Computed values

At the DFT (r2SCAN) level, an O atom (bonded to 2 Ga and 1 Zn; to 2 Ga and 2 Zn without the defect; 2.12 Å from the defect) at interstitial H (charge -1; as a hydroxyl; nearest metals Ga at 2.5 Å, Zn at 2.6 Å, Ga at 2.7 Å, Zn at 2.7 Å and Zn at 2.7 Å) in amorphous Ga-Zn mixed oxide with a molar Ga-to-Zn ratio of 1:2 (remark: such values missed their lab check; a learned potential made the glass; metals trap two of the electrons, and in HSE06 such forms are almost never as stable as charge +1) shows a C_Q (e²qQ/h) of ¹⁷O of 4.20 MHz and a η$_{Q}$ of 0.81.

According to DFT (r2SCAN), an O atom (bonded to 3 Ga at 1.82 to 2.08 Å) in amorphous In-Ga oxide (In:Ga = 1:5) (defect-free, quenched sample 6) (remark: such values missed their lab check; a learned potential made the glass) has a C_Q (e²qQ/h) of ¹⁷O of 6.39 MHz and a η$_{Q}$ of 0.57.

At the LAK on r2SCAN geometries level, an O atom (bonded to 1 Ga and 3 Zn; 2.84 Å from the defect) at interstitial H (charge -1; as H on metal; nearest metals Ga at 1.6 Å, Zn at 2.1 Å, Ga at 2.9 Å, Zn at 3.0 Å and Zn at 3.3 Å) in amorphous Ga-Zn oxide (Ga:Zn = 1:1) (remark: such values missed their lab check; a learned potential made the glass; usually not the lowest form at this charge) shows a C_Q (e²qQ/h) of ¹⁷O of 2.26 MHz.

According to DFT (r2SCAN), an O atom (bonded to 2 In and 1 Ga; to 1 In and 2 Ga without the defect; 2.44 Å from the defect) at interstitial H (charge +1; as a hydroxyl; nearest metals Zn at 2.3 Å, Zn at 2.5 Å, In at 2.6 Å, In at 2.8 Å and In at 2.8 Å) in amorphous mixed oxide of indium, gallium and zinc in the atomic proportions 3:1:1 (remark: such values missed their lab check; a learned potential made the glass; includes a lasting rearrangement of the glass) has a C_Q (e²qQ/h) of ¹⁷O of 5.66 MHz and a η$_{Q}$ of 0.12.

At the HSE06 on r2SCAN geometries level, an O atom (bonded to 2 In and 2 Zn at 2.02 to 2.16 Å) in amorphous In-Zn mixed oxide with a molar In-to-Zn ratio of 5:1 (sample 7, generated by quenching, no defect introduced) (remark: such values missed their lab check; a learned potential made the glass) shows a C_Q (e²qQ/h) of ¹⁷O of 4.53 MHz.

According to HSE06 on r2SCAN geometries, an O atom (bonded to 3 In and 1 Ga at 2.00 to 2.45 Å) in amorphous In-Ga mixed oxide with a molar In-to-Ga ratio of 2:1 (sample 3, generated by quenching, no defect introduced) (remark: such values missed their lab check; a learned potential made the glass) has a C_Q (e²qQ/h) of ¹⁷O of 1.06 MHz.

According to LAK on r2SCAN geometries, an O atom (bonded to 2 Ga and 1 Zn; 3.34 Å from the defect) at an O vacancy (charge +2; the missing O was bonded to 3 Ga and 1 Zn; nearest metals Ga at 2.4 Å, Ga at 2.4 Å, Ga at 2.5 Å, Zn at 2.7 Å and Zn at 3.0 Å) in amorphous Ga-Zn mixed oxide with a molar Ga-to-Zn ratio of 2:1 (remark: such values missed their lab check; a learned potential made the glass; includes a lasting rearrangement of the glass) has a C_Q (e²qQ/h) of ¹⁷O of 5.05 MHz.

At the HSE06 on r2SCAN geometries level, an O atom (bonded to 3 Ga; to 3 Ga and 1 Zn without the defect; 3.55 Å from the defect) at an O vacancy holding one H (charge +1; as H on metal; the missing O was bonded to 1 In, 1 Ga and 2 Zn; nearest metals Zn at 1.9 Å, Zn at 1.9 Å, In at 2.2 Å, Ga at 2.5 Å and Ga at 3.6 Å) in amorphous mixed oxide of indium, gallium and zinc in the atomic proportions 1:4:1 (remark: such values missed their lab check; a learned potential made the glass) shows a C_Q (e²qQ/h) of ¹⁷O of 5.30 MHz.

At the LAK on r2SCAN geometries level, an O atom (bonded to 2 In and 2 Ga; 3.52 Å from the defect) at an O vacancy holding two H (charge +2; as one H on metal and a hydroxyl; the missing O was bonded to 3 Ga; nearest metals Ga at 2.0 Å, Ga at 2.1 Å, Ga at 2.3 Å, Ga at 2.8 Å and Ga at 3.1 Å) in amorphous In-Ga mixed oxide with a molar In-to-Ga ratio of 1:2 (remark: such values missed their lab check; a learned potential made the glass) shows a C_Q (e²qQ/h) of ¹⁷O of 4.24 MHz.

At the HSE06 on r2SCAN geometries level, an O atom (bonded to 1 Ga and 3 Zn at 1.97 to 2.05 Å) in amorphous In-Ga-Zn oxide (In:Ga:Zn = 1:3:6) (defect-free, quenched sample 7) (remark: such values missed their lab check; a learned potential made the glass) shows a C_Q (e²qQ/h) of ¹⁷O of -2.28 MHz.

According to HSE06 on r2SCAN geometries, an O atom (bonded to 2 In and 1 Ga; to 2 In and 2 Ga without the defect; 1.95 Å from the defect) at an O vacancy (charge +2; the missing O was bonded to 1 In and 2 Ga; nearest metals In at 2.0 Å, Ga at 2.3 Å, Ga at 2.5 Å, Ga at 3.5 Å and Ga at 3.7 Å) in amorphous In-Ga-Zn oxide (In:Ga:Zn = 2:3:1) (remark: such values missed their lab check; a learned potential made the glass; includes a lasting rearrangement of the glass) has a C_Q (e²qQ/h) of ¹⁷O of 6.31 MHz.

According to HSE06 on r2SCAN geometries, an O atom (bonded to 3 In and 1 Zn; 3.08 Å from the defect) at interstitial H (charge -1; as a hydroxyl; nearest metals Zn at 2.4 Å, Zn at 2.7 Å, Zn at 2.7 Å, In at 2.8 Å and In at 2.9 Å) in amorphous In-Zn mixed oxide with a molar In-to-Zn ratio of 2:1 (remark: such values missed their lab check; a learned potential made the glass; it may ionize in a larger cell; metals trap two of the electrons, and in HSE06 such forms are almost never as stable as charge +1; includes a lasting rearrangement of the glass) has a C_Q (e²qQ/h) of ¹⁷O of 2.82 MHz.

At the DFT (r2SCAN) level, an O atom (bonded to 3 In and 1 Zn at 2.00 to 2.27 Å) in amorphous mixed oxide of indium, gallium and zinc in the atomic proportions 5:1:3 (sample 6, generated by quenching, no defect introduced) (remark: such values missed their lab check; a learned potential made the glass) shows a C_Q (e²qQ/h) of ¹⁷O of -2.16 MHz and a η$_{Q}$ of 0.87.

According to DFT (r2SCAN), an O atom (bonded to 1 In and 3 Zn; 2.25 Å from the defect) at interstitial H (charge +1; as a hydroxyl; nearest metals Zn at 2.5 Å, Zn at 2.6 Å, Zn at 2.6 Å, Zn at 2.7 Å and Zn at 2.9 Å) in amorphous In-Zn mixed oxide with a molar In-to-Zn ratio of 1:2 (remark: such values missed their lab check; a learned potential made the glass; the sign means little, as η is near 1) has a C_Q (e²qQ/h) of ¹⁷O of -2.19 MHz and a η$_{Q}$ of 1.

According to HSE06 on r2SCAN geometries, an O atom (bonded to 3 In and 1 Zn; 3.13 Å from the defect) at an O vacancy with one H 3.6 Å away (charge -1; as H on metal; the missing O was bonded to 3 In and 1 Zn; the metals nearest to the vacant site are In at 1.7 Å, In at 2.0 Å, In at 2.3 Å, In at 3.5 Å and In at 3.9 Å) in amorphous mixed oxide of indium, gallium and zinc in the atomic proportions 10:1:1 (remark: such values missed their lab check; a learned potential made the glass; it may ionize in a larger cell; metals trap two of the electrons, and in HSE06 such forms are almost never as stable as charge +1; the sign means little, as η is near 1) has a C_Q (e²qQ/h) of ¹⁷O of 2.53 MHz.

According to HSE06 on r2SCAN geometries, an O atom (bonded to 3 In and 1 Ga; 3.96 Å from the defect) at an O vacancy holding one H (charge +1; as H on metal; the missing O was bonded to 1 In, 1 Ga and 1 Zn; nearest metals Ga at 1.7 Å, In at 2.0 Å, Zn at 3.2 Å, Ga at 3.2 Å and In at 3.7 Å) in amorphous mixed oxide of indium, gallium and zinc in the atomic proportions 3:2:1 (remark: such values missed their lab check; a learned potential made the glass; includes a lasting rearrangement of the glass) has a C_Q (e²qQ/h) of ¹⁷O of 2.21 MHz.

According to LAK on r2SCAN geometries, an O atom (neighbours Zn at 1.93 Å (which has 5 O), Ga at 1.94 Å (3 O), Zn at 2.10 Å (4 O), Zn at 2.10 Å (4 O); 3.27 Å from the defect) at an O vacancy (charge 0; the missing O was bonded to 2 Ga and 2 Zn; nearest metals Zn at 1.5 Å, Ga at 1.5 Å, Zn at 2.3 Å, Ga at 2.3 Å and Ga at 3.5 Å) in amorphous mixed oxide of indium, gallium and zinc in the atomic proportions 1:3:2 (remark: such values missed their lab check; a learned potential made the glass) has a C_Q (e²qQ/h) of ¹⁷O of 2.73 MHz and a η$_{Q}$ of 0.65.

According to LAK on r2SCAN geometries, an O atom (bonded to 4 In; 2.97 Å from the defect) at an O vacancy (charge +2; the missing O was bonded to 4 In; nearest metals In at 2.2 Å, In at 2.6 Å, In at 2.7 Å, In at 2.8 Å and In at 3.6 Å) in amorphous In2O3 (remark: such values missed their lab check; a learned potential made the glass; includes a lasting rearrangement of the glass) has a C_Q (e²qQ/h) of ¹⁷O of -1.66 MHz.

At the HSE06 on r2SCAN geometries level, an O atom (bonded to 3 In and 1 Zn at 2.02 to 2.24 Å) in amorphous mixed oxide of indium, gallium and zinc in the atomic proportions 2:1:3 (sample 4, generated by quenching, no defect introduced) (remark: such values missed their lab check; a learned potential made the glass) shows a C_Q (e²qQ/h) of ¹⁷O of 2.22 MHz.

According to LAK on r2SCAN geometries, an O atom (bonded to 1 Ga and 2 Zn; 3.26 Å from the defect) at interstitial H (charge -1; as H on metal; nearest metals Zn at 1.6 Å, Zn at 1.7 Å, Zn at 2.5 Å, Zn at 3.0 Å and Ga at 3.0 Å) in amorphous Ga-Zn mixed oxide with a molar Ga-to-Zn ratio of 1:5 (remark: such values missed their lab check; a learned potential made the glass; usually not the lowest form at this charge; includes a lasting rearrangement of the glass) has a C_Q (e²qQ/h) of ¹⁷O of 4.07 MHz.

According to DFT (r2SCAN), an O atom (bonded to 2 Ga; to 3 Ga without the defect; 3.83 Å from the defect) at an O vacancy (charge +2; the missing O was bonded to 3 Ga; nearest metals Ga at 1.8 Å, Ga at 2.4 Å, Ga at 2.6 Å, Ga at 2.9 Å and Ga at 3.3 Å) in amorphous Ga-Zn oxide (Ga:Zn = 5:1) (remark: such values missed their lab check; a learned potential made the glass; includes a lasting rearrangement of the glass) has a C_Q (e²qQ/h) of ¹⁷O of 5.68 MHz and a η$_{Q}$ of 0.82.

At the HSE06 on r2SCAN geometries level, an O atom (bonded to 3 Ga at 1.89 to 1.92 Å) in amorphous In-Ga mixed oxide with a molar In-to-Ga ratio of 1:1 (sample 7, generated by quenching, no defect introduced) (remark: such values missed their lab check; a learned potential made the glass) shows a C_Q (e²qQ/h) of ¹⁷O of 6.48 MHz.

According to HSE06 on r2SCAN geometries, an O atom (bonded to 1 In, 1 Ga and 1 Zn; 2.95 Å from the defect) at an O vacancy (charge 0; the missing O was bonded to 2 In and 2 Zn; nearest metals In at 1.8 Å, In at 1.9 Å, Zn at 2.0 Å, Zn at 2.6 Å and Ga at 3.7 Å) in amorphous mixed oxide of indium, gallium and zinc in the atomic proportions 5:1:6 (remark: such values missed their lab check; a learned potential made the glass) has a C_Q (e²qQ/h) of ¹⁷O of 4.69 MHz.

According to DFT (r2SCAN), an O atom (bonded to 3 Ga; 3.91 Å from the defect) at interstitial H (charge +1; as a hydroxyl; nearest metals Ga at 2.3 Å, Ga at 2.3 Å, Ga at 2.5 Å, Ga at 2.5 Å and Ga at 3.1 Å) in amorphous form of Ga$_{2}$O$_{3}$ (remark: such values missed their lab check; a learned potential made the glass) has a C_Q (e²qQ/h) of ¹⁷O of 4.32 MHz and a η$_{Q}$ of 0.66.